| Crystal | Case | Theory | Remark | Spin-up channel area-specific resistance [fΩ m²] | Spin-down RA product [fΩ m²] |
|---|---|---|---|---|---|
| fcc Rh(111) / ~10 Å melt-quenched Ti$_2$ON / fcc Rh(111) junction | energy minimum of 3 small configurations, bottom-up stacking, close-packed rows parallel, lead orientations aligned | r2SCAN + Landauer transport | this method missed its lab check on sharp joins of pure metals; a learned potential made the glass | 11.1 | 12.3 |
| (101)-twinned MnP-type NiSi with Ni replaced by Mo at the twin boundary | 0.99 solutes per nm² of boundary | LDA + Landauer transport | the same calculation in r2SCAN missed its lab check on pure metals' clean boundaries; a lower structure may exist; what a magnetic solute adds depends strongly on the functional; the functionals differ on the solute's moment; may not be converged; its magnetic state is unsure | 3.40 | 3.40 |
| Ti substituting for Al at the Σ11 (113)[1-10] symmetric tilt grain boundary of L1₂ Al$_3$Sc | 1.81 solutes per nm² of boundary | r2SCAN + Landauer transport | this method missed its lab check on pure metals' clean boundaries; the functionals differ widely on the added resistance; what a magnetic solute adds depends strongly on the functional; the functionals differ on the solute's moment; may not be converged | 3.16 | 2.91 |